DFT results

crystal; symmetry; theory; remark; result; expt.
Sn2CdZnO4; P4/mmm; SevenNet-0 (machine-learned potential); without LO-TO splitting; top zone-centre optical mode 273 1/cm; -
tantalum(V) oxide (Ta2O5); Cmmm, #65; HSE06@PBE; -; calculated band gap Eg 3.97 eV; Ta2O5 (phase not stated): band gap 3.85 eV (crystalline)